DFT results

With DD-RSH-CAM, as a correction to r2SCAN+rVV10, we obtain for a (1 0 0)-oriented surface of cubic BZO (remark: from the mean of two faces 1.6 eV apart) a DD-RSH-CAM ionization potential of 6.05 eV and an E$_{vac}$ − E$_{CBM}$ (DD-RSH-CAM) of 0.21 eV. With DD-RSH-CAM, as a correction to r2SCAN, we obtain for the (011) surface of BaZn2O3 (space group Immm) (remark: about 1.4 eV more on a face of like energy) a DD-RSH-CAM ionization potential of 4.51 eV and an E$_{vac}$ − E$_{CBM}$ (DD-RSH-CAM) of 0.16 eV.